Crystal; System; Theory; Remark; Activation energy (E_a) relative to the adsorbed reactant state [eV]
the reaction Ir(MeCp)(chd)* → Ir(cyclo[C(CH2)CHCHCHCH])(chd)* + H* on Ir(211) precovered with 1.6 (MeCp) per nm²; 1.82 nm² cell, chd: 1,3-cyclohexadiene; optB88-vdW//rev-vdW-DF2; "the same calculation in rev-vdW-DF2 missed its lab check on clean surfaces' barriers; an adsorbate's ring lies on the surface, and has nearly left its metal"; 0.80
reaction Al(acac)Cl* → Al(acac)* + Cl* on Al/Cu-terminated η2-CuAl(001) (axes b < c < a); acac: acetylacetonate; RPBE//rev-vdW-DF2; -; 0.86